Computed values

MgScAl6 [P4/mmm, no. 123], biaxially strained by +1% in the (001) plane, cell otherwise fixed | rev-vdW-DF2 | DOS near EF (about ±0.2 eV): 0.436 states/eV per atom | strain energy per atom: 2.001 meV per atom | average in-plane stress (tensile positive): 1.716 GPa
Co3NiAl2 [Cm, no. 8], biaxial ε∥ = +1.6%, (100) plane | OFR2 | DOS near EF (about ±0.2 eV): 0.948 states/eV per atom | spin polarization near EF: -45.58 % | maximum spin magnetic moment on a single atom: 1.409 μ_B
MgZnInAl2 [I4mm, no. 107] | PBEsol | DOS near EF (about ±0.2 eV): 0.255 states/eV per atom
CoNi5Si3 [Amm2, no. 38] | r2SCAN+rVV10 | DOS near EF (about ±0.2 eV): 0.420 states/eV per atom
TiMoGe4 [F222, no. 22] | r2SCAN | DOS near EF (about ±0.2 eV): 0.416 states/eV per atom
AuSnSb [F-43m, no. 216] | optB88-vdW (remark: doubtful) | DOS near EF (about ±0.2 eV): 0.373 states/eV per atom
TiPt2SSe5 [P3m1, no. 156], biaxial ε∥ = +1%, (0001) plane | rev-vdW-DF2 | DOS near EF (about ±0.2 eV): 0.252 states/eV per atom | strain energy per atom: 1.882 meV per atom | average in-plane stress (tensile positive): 1.462 GPa
MgScS2 [R-3m, no. 166] | LDA | DOS near EF (about ±0.2 eV): 0.408 states/eV per atom | average electron speed at the Fermi level: 4.759 10⁵ m/s
Cu5Zn4In [P4/mmm, no. 123], uniaxially strained by +1.6% along [110] | rev-vdW-DF2 | DOS near EF (about ±0.2 eV): 0.233 states/eV per atom
Rh8Ag [I4/mmm, no. 139], in the Pt8Ag lattice | LDA | DOS near EF (about ±0.2 eV): 1.685 states/eV per atom
SrCa3Ir2Ag2N2 [Fmmm, no. 69] | TPSS | DOS near EF (about ±0.2 eV): 0.429 states/eV per atom
V3Mo2Cr4 [P-3m1, no. 164], pressurized to 10 GPa | BEEF-vdW | DOS near EF (about ±0.2 eV): 0.576 states/eV per atom
Mo2IrCo [P4/mmm] | HSEsol | DOS near EF (about ±0.2 eV): 0.399 states/eV per atom | average electron speed at the Fermi level: 8.441 10⁵ m/s
Ru7Co [P-6m2, no. 187] | r2SCAN | DOS near EF (about ±0.2 eV): 0.842 states/eV per atom | spin polarization near EF: -4.90 % | maximum spin magnetic moment on a single atom: 1.761 μ_B
IrPtNi3Al5 [P4mm, no. 99] | PBEsol | DOS near EF (about ±0.2 eV): 0.339 states/eV per atom
Sc4AsSe4 [C2/m, no. 12], in the Sc4AsTe4 lattice | HSEsol | DOS near EF (about ±0.2 eV): 0.292 states/eV per atom
CoPdSi2 [P4mm, no. 99] | HSE06 | DOS near EF (about ±0.2 eV): 0.280 states/eV per atom | average electron speed at the Fermi level: 6.143 10⁵ m/s
HfPdGa [P-62m, no. 189] | r2SCAN (remark: doubtful) | DOS near EF (about ±0.2 eV): 0.303 states/eV per atom
LaSmRh4Si4 [Cmmm], +1% biaxial strain in the (010) plane | PBEsol | DOS near EF (about ±0.2 eV): 1.291 states/eV per atom | spin polarization near EF: 63.90 % | average in-plane stress (tensile positive): 2.928 GPa
ordered Hf3Ga0.5Al0.5 [P-6m2, no. 187] | r2SCAN | DOS near EF (about ±0.2 eV): 0.720 states/eV per atom
ZrTa3Pt2Ge4 [Cm, no. 8] | vdW-DF2 | DOS near EF (about ±0.2 eV): 0.386 states/eV per atom
HfTiZr4Sn4 [P4/m, no. 83] | rVV10 | DOS near EF (about ±0.2 eV): 0.937 states/eV per atom
La2CoNiC [P4/mmm, no. 123] | r2SCAN | DOS near EF (about ±0.2 eV): 0.546 states/eV per atom | G_VRH: 34.91 GPa | Young's modulus (Voigt–Reuss–Hill average): 93.54 GPa | elastic constant C11: 172.4 GPa | elastic constant C12: 59.92 GPa | elastic constant C13: 29.52 GPa
Zr6PdSe2 [P-62m, no. 189] | PBEsol | DOS near EF (about ±0.2 eV): 0.577 states/eV per atom | G_VRH: 60.73 GPa | Young's modulus (Voigt–Reuss–Hill average): 157.9 GPa | elastic constant C11: 211.2 GPa | elastic constant C12: 89.57 GPa | elastic constant C13: 97.15 GPa